First-principles data

α-cristobalite SiO2(101) with 4.9 single silanols per nm², band of the Si-O stretch of OH bonded to Si (the higher in wavenumber of 2 such; one mode per cell) at the reacting site after the step O-Ru(EtCp)* + N2H4 → O-Ru(NHNH2)* + EtCpH (earlier: Ru(EtCp)(dmpd) binds at O-H and loses dmpd as Hdmpd; dmpd = 2,4-dimethylpentadienyl), 1.6 nm² cell; r2SCAN+rVV10 (remark: such values missed their lab check in r2SCAN+rVV10; the product may have lower forms); harm. freq. 994 cm⁻¹
β-Si3N4(0001) with surface densities of 6.0 nm⁻² for NH2 and 6.0 nm⁻² for NH, band of the wag of NH2 bonded to Hf and Si (the 4th highest in wavenumber of 4 such; one mode per cell) at the reacting site after the step N-H* + HfBr4 → N-HfBr3* + HBr, A_cell = 1.5 nm²; rev-vdW-DF2 (remark: such values missed their lab check in r2SCAN+rVV10; the product may have lower forms; less sure, as it couples to atoms that were held); harm. freq. 746 cm⁻¹